interstitial O near the interface of SiO2 on the polar faces of Al0.25Ga0.75N (5.1 Å into the Al0.25Ga0.75N from interface 2, the N face, (000-1), of Al0.25Ga0.75N against SiO2, bonded to 2 Al + 2 Ga at charge +2, bonded to 3 Al at charge -2) was studied in HSE (remark: one site in one model; includes a wider rearrangement of the stack; the defect moves or rebonds away from this site; this method missed its lab check), where its vertical transition level relative to the valence band maximum of Al₀.₂₅Ga₀.₇₅N, q = +1 → +2 equals 0.19 eV, its energy gained by relaxing the defect in charge state +2 from the geometry of charge state +1 equals 0.95 eV and its mass-weighted distortion ΔQ (+2/+1) equals 2.0 amu^½ Å. Within HSE, N on O's site near the interface of Al2O3 on Al0.25Ga0.75N(0001) (1.0 Å into the amorphous Al2O3 from interface 1, the Ga face, (0001), of Al0.25Ga0.75N against Al2O3, at a site bonded to 2 Al + 1 Ga) (remark: one site in one model; this method missed its lab check) is found to have a vertical transition level relative to the valence band maximum of Al₀.₂₅Ga₀.₇₅N, q = 0 → -1 of 3.57 eV, an energy gained by relaxing the defect in charge state -1 from the geometry of charge state 0 of 1.15 eV, a vertical transition level relative to the valence band maximum of Al₀.₂₅Ga₀.₇₅N, q = -1 → 0 of 1.25 eV, an energy gained by relaxing the defect in charge state 0 from the geometry of charge state -1 of 1.16 eV and a mass-weighted distortion ΔQ (0/-1) of 2.5 amu^½ Å. Within HSE, V_Al near the Si₃N₄/Al₀.₂₅Ga₀.₇₅N interface on the polar faces of Al₀.₂₅Ga₀.₇₅N (interface 1 (Si₃N₄ against metal-polar (0001) Al₀.₂₅Ga₀.₇₅N), 3.2 Å into Al₀.₂₅Ga₀.₇₅N, bonded to 4 N) (remark: one site in one model; the defect moves or rebonds away from this site; this method missed its lab check; includes rebonding) is found to have a vertical transition level relative to the valence band maximum of Al₀.₂₅Ga₀.₇₅N, q = 0 → -1 of 2.14 eV, an energy gained by relaxing the defect in charge state -1 from the geometry of charge state 0 of 0.72 eV and a mass-weighted distortion ΔQ (0/-1) of 4.3 amu^½ Å.